Computed values

[r²SCAN+U] MnSe2O6 in P21/c, monoclinic, calculated at 600 K: median group velocity of heat-carrying phonons along the direction of highest thermal conductivity = 2.4 km s⁻¹, median lifetime of heat-carrying phonons along the direction of highest thermal conductivity = 7.5 ps
[r²SCAN+rVV10] In2CaBa2P4 in C2/m, monoclinic: rms vibrational amplitude of barium along a single axis at T = 298 K = 0.109 Å, rms vibrational amplitude of calcium along a single axis at T = 298 K = 0.106 Å, rms vibrational amplitude of indium along a single axis at T = 298 K = 0.100 Å, rms vibrational amplitude of phosphorus along a single axis at T = 298 K = 0.099 Å
[r²SCAN+rVV10 and r²SCAN] HgZnTe2 in Pmc21: strongest IR peak position = 180 1/cm, integrated IR intensity (strongest peak) = 89.6 km/mol, sum of infrared (IR) band intensities = 539 km/mol, highest longitudinal-optic (LO) polar mode frequency = 192 1/cm
[r²SCAN+rVV10] Ca2AsI in R-3m, rhombohedral: mean phonon frequency ⟨ω⟩ for Ca atoms = 168 1/cm, mean phonon frequency ⟨ω⟩ for As atoms = 143 1/cm, mean phonon frequency ⟨ω⟩ for I atoms = 67 1/cm
[PBEsol] dhcp Co: a-axis resistivity at 300 K = 2.3 μΩ·cm, c-axis resistivity at 300 K = 3.2 μΩ·cm [lab value: Co (hexagonal, P63/mmc): resistivity 5.5 μΩ cm (in the basal plane, 298 K), resistivity 10.3 μΩ cm (along c, 298 K)]
[HSE06 + SOC] MgSb2F12 in P-1, triclinic, holes in the valence band (remark: The holes are so heavy that they may hop rather than move in bands, which the calculation assumes): S (900 K, doping 1e+18 cm⁻³) = 909 μV/K, S (900 K, doping 1e+19 cm⁻³) = 711 μV/K, S (900 K, doping 1e+20 cm⁻³) = 512 μV/K, S (900 K, doping 1e+21 cm⁻³) = 315 μV/K
[r²SCAN + SOC] TaScS4 in P2/m, monoclinic, holes in the valence band (remark: The undoped crystal's own electrons and holes change the coefficient by 10 μV/K or more up to 10¹⁸ per cm³ at 300 K, up to 10¹⁹ at 600 K and up to 10²⁰ at 900 K, and the second set's often at heavier doping and lower temperature too. Those values, of which some even have their sign reversed, hang on the gap, and on giving electrons and holes the same relaxation time. r2SCAN usually makes a gap too narrow. HSE06 gives these bands a gap of 0.70 eV): S (900 K, doping 1e+18 cm⁻³) = -47 μV/K, S (900 K, doping 1e+19 cm⁻³) = -7 μV/K, S (900 K, doping 1e+20 cm⁻³) = 211 μV/K, S (900 K, doping 1e+21 cm⁻³) = 127 μV/K
[r2SCAN] Mo8P5 in Pm, monoclinic: intraband plasma frequency Ω_p = 2.9 eV, rms electron speed at E_F = 0.29 ×10⁶ m/s, sum of the spin-up and spin-down DOS at the Fermi energy = 0.55 per eV per atom, electron–phonon mass-enhancement parameter λ = 0.60, electron-phonon coupling parameter for transport = 0.79, phonon energy at which the cumulative transport electron-phonon coupling reaches half its total = 17 meV